{"formula": "NbW3", "sg": "P4/mmm", "xc": "DFT-LDA", "average DOS within approximately ±0.2 eV of the Fermi level [states/eV per atom]": 0.391, "mean magnitude of the group velocity on the Fermi surface [10⁵ m/s]": 8.074, "G_Hill [GPa]": 133.7, "Young's modulus E in the Hill approximation [GPa]": 349.1, "energy relative to the Fm-3m phase [meV atom⁻¹]": 9.62, "ν (Hill average)": 0.306}
{"formula": "hexagonal VHfS2Te2", "sg": "P-6m2", "xc": "LDA (VWN)", "total magnetic moment per atom [Bohr magnetons per atom]": 0.12}
{"formula": "orthorhombic Ti-Ta-Ni-Al compound TiTaNi2Al4", "sg": "Pmm2", "xc": "DFT (PBEsol)", "average volume per atom [Å^3/atom]": 14.2}
{"formula": "AgGa3As2Te2", "sg": "P-4m2", "xc": "DFT (PBEsol)", "remark": "without LO-TO splitting", "top zone-centre optical mode [1/cm]": 251}
{"formula": "trigonal magnesium cadmium mercury selenide Mg2Cd3HgSe6", "sg": "P3m1", "xc": "PET-OMat-S (machine-learned potential)", "average volume per atom [Å^3/atom]": 29.0}
{"formula": "tetragonal hafnium arsenide Hf2As", "sg": "I4/mmm", "xc": "r2SCAN meta-GGA", "computed VBM–CBM gap [eV]": 0.00}
{"formula": "MnCo2Ni2", "sg": "C2/m", "xc": "HISS", "remark": "doubtful: the cell and its end members may not have kept one structure", "excess enthalpy over a mechanical mixture of I4/m MnNi4 and I4/m MnCo4 [meV atom⁻¹]": -77.45}
{"formula": "tetragonal potassium tetrachloropalladate(II) (K2PdCl4)", "sg": "P4/mmm", "xc": "AM05", "remark": "doubtful", "average electron effective mass [m0]": 1.50}
{"formula": "tetragonal Ca-Mg-Y-Zn compound CaMgYZn", "sg": "P4mm", "xc": "PET-OMat-S (machine-learned potential)", "remark": "doubtful: it relaxed to a cell whose proportions differ from the given one's by over 8%", "K_0 [GPa]": 35}
{"formula": "SrCu3S2O2", "sg": "Amm2", "xc": "DFT (PBEsol)", "formation energy [eV per atom]": -0.74}
{"formula": "orthorhombic Ca-Pt-Au compound Ca2PtAu", "sg": "Amm2", "xc": "DFT (PBEsol)", "room-temperature resistivity [uOhm cm]": 8.2}
{"formula": "trigonal zinc oxide (ZnO)", "sg": "P3m1", "case": "+1.2% (0001) biaxial strain", "xc": "PET-OMat-S (machine-learned potential)", "total energy per atom referenced to zero strain [meV atom⁻¹]": 2.423, "mean in-plane stress σ_∥ (positive = tensile) [GPa]": 2.630}
{"formula": "IrPtSi2", "sg": "Pmc21", "xc": "HSE06 hybrid DFT", "average DOS within approximately ±0.2 eV of the Fermi level [states/eV per atom]": 0.105}
{"formula": "orthorhombic tantalum niobium nitride TaNb2N5", "sg": "Cmc21", "xc": "PET-OMat-S (machine-learned potential)", "G_Hill [GPa]": 87.74, "Young's modulus E in the Hill approximation [GPa]": 231.6, "frequency of the highest optical mode at Γ in the computed cell [1/cm]": 836.3, "excess enthalpy over a mechanical mixture of Cmcm Ta3N5 and Cmcm Nb3N5 [meV atom⁻¹]": 2.775, "ν (Hill average)": 0.320, "polycrystalline longitudinal elastic wave velocity v_l [km/s]": 6.939}
{"formula": "triclinic ZnMgSeS", "sg": "P1", "case": "+1.2% (001) biaxial strain", "xc": "DFT (PBEsol)", "lowest optical phonon frequency at Γ (imaginary shown as negative) [1/cm]": 56.99, "average high-frequency dielectric constant": 5.896, "long-wavelength refractive index n_∞ averaged over polarisation directions": 2.428}
{"formula": "orthorhombic K4IBrCl2F4", "sg": "Amm2", "xc": "r2SCAN meta-GGA", "remark": "without LO-TO splitting", "top zone-centre optical mode [1/cm]": 359}